{"formula": "interstitially incorporated H close to where an amorphous HfO2 film meets a single layer of WS2", "case": "0.4 Å from interface 1 on the monolayer WS2 side, q = +1: bonded to 1 O, q = -1: bonded to 1 Hf", "xc": "HSE06+D3(BJ)", "remark": "one site in one model; one charge is only metastable; this method missed its lab check", "transition level above valence band of monolayer WS2 (+1/0) [eV]": 3.98, "transition level below conduction band of monolayer WS2 (+1/0) [eV]": -1.91, "transition level above valence band of amorphous HfO2 (+1/0) [eV]": 5.23, "transition level below conduction band of amorphous HfO2 (+1/0) [eV]": 0.32}